[PBEsol] Zr₃Ti₃CoSe₂ in P31m, No. 157, neutral Co-on-Zr antisite, 27-atom cell, from the pure elements: energy of formation = 2.12 eV
[HSE06] SrAgCu2Sb2 in P-3m1, (10-10) surface, 7.6 Å film: average DOS within approximately ±0.2 eV of the Fermi level = 0.324 states/eV per atom
[PBEsol] Pd₂AuSn₄ in C2/m, No. 12: volume per atom = 21.6 Å3/atom
[r²SCAN] Cd₄HgSeTe₄ in Cm, No. 8: formation energy = -0.52 eV per atom
[PET-OMat-S (machine-learned potential)] TiW₃N₄ in Imm2, No. 44, neutral W-site vacancy (site 1 of 2), 32-atom cell, from the pure elements: energy of formation = -0.18 eV
[SCAN+rVV10] Au₄In₃Sb in Pmm2, No. 25, Ag substitutional on Au (next to 2 Au, 3 In and 4 Sb), 1 in 16: average DOS within approximately ±0.4 eV of the Fermi level = 0.325 states/eV per atom
[PBEsol] GeP, neutral P-site vacancy in a sheet, 48-atom cell (remark: doubtful: a missing or small moment may come from starting with too little spin, or none): work function Φ = 5.16 eV
[PBEsol] BeHg₄Te₅ in Cm, No. 8: volume per atom = 31.5 Å3/atom